crystal	space group	system	method	V/N [Å³/atom]
BaCaCdSb$_{2}$	Cmc2$_{1}$, #36	-	PBEsol	32
InGa$_{2}$P$_{3}$	C222$_{1}$, #20	-	PET-OMat-S (machine-learned potential)	23
Ti$_{3}$Nb$_{2}$Cu	P4/mmm, #123	-	PBEsol	16
Mg4SSe3	Pm-3m	at 9 GPa	PET-OMAD-S (machine-learned potential)	18